Calculated properties

Task: estimate the r2SCAN+rVV10 result for KSbBr6 [#84].
Answer: nearest neighbours (Sb–Br) 2.58 Å and nearest neighbours (K–Br) 3.23 Å

Task: estimate the r2SCAN result for CaNiAs2 [Cmcm].
Answer: mean Bader charge (Ca) 1.43 e, mean Bader charge (Ni) -0.10 e and mean Bader charge (As) -0.67 e